First-principles data

[r2SCAN] non-crystalline InGaZnO4, Ga atom (bonded to 4 O; 2.04 Å from the defect) at an O vacancy (charge 0; the missing O was bonded to 2 In, 1 Ga and 1 Zn; nearest metals In at 1.9 Å, Zn at 2.0 Å, Ga at 2.0 Å, In at 2.1 Å and Zn at 3.3 Å) (remark: such values missed their lab check; a learned potential made the glass): gallium-71 quadrupolar coupling C_Q = 16.2 MHz, asymmetry parameter η of the electric field gradient tensor = 0.38
[PBE0-D3(BJ)//ωB97X-D3(BJ)] e + POBr2 → O + PBr2+ + 2e (dissociative ionization, gas phase) (remark: not checked against measurements): thermochemical threshold at 0 K = 13.27 eV
[HSE06] polar orthorhombic hafnium(IV) oxide (space group Pca21), B_i center, minimum-energy geometry along the jump path (remark: a rival form or path lies close; not checked against measurements): relaxation volume in charge state -1 with the Fermi level at the valence band maximum = 6.7 Å³, defect relaxation volume in charge state -1 at E_F = E_CBM = 5.3 Å³
[scalar-relativistic PBE0] Sr–Ba pair (neutral atoms, isolated), lowest potential curve found, separated-atom asymptote set to zero (remark: not checked against measurements): pair potential V(r) at r = 3.75 Å = 0.196 eV